r2SCAN+rVV10 predicts that the etch step (*C)3SiH + HF(g) + H2O(g) → (*C)3SiF + H2(g) + H2O(g) (HF replacing H, with H2O as the proton's relay) on H-covered 4H-SiC(0001) with one adatom bound to each topmost Si (0.98 nm² slab model) (remark: on the hexagonally stacked one of this polytype's two terraces) has a transition-state imaginary frequency ν‡ (lower limit) of 383 cm⁻¹.